DFT results

Mn4SeTe3 (P4mm)
functional: rev-vdW-DF2
calculated E_gap: 0.29 eV

BaSrTi2O6 (I4mm), +3% uniaxial strain along [100]
functional: PBEsol
volume: 12.4 Å³ per atom

HfS2, sheet, +1% uniaxial strain along a shortest lattice vector
functional: PBE
calculated E_gap: 1.35 eV

NaAuAs (#194)
functional: WC
remark: without LO-TO splitting
highest Γ-point phonon frequency: 204 cm⁻¹

Cd2MgS3 (P3m1), +3.6% biaxial strain in the (0001) plane
functional: PBEsol
harmonic average of the effective mass of holes over crystal directions: 0.422 m_0
energy relative to the unstrained structure: 18.87 meV/atom
average in-plane stress (tensile positive): 3.438 GPa

LaBiFe2O6 (R3)
functional: PBE
remark: doubtful
me*: 3.39 m_0

RbCdBr3 (#221)
functional: PBEsol
remark: without LO-TO splitting
highest Γ-point phonon frequency: 163 cm⁻¹

CdHfNSb (#156)
functional: HSEsol
calculated E_gap: 0.64 eV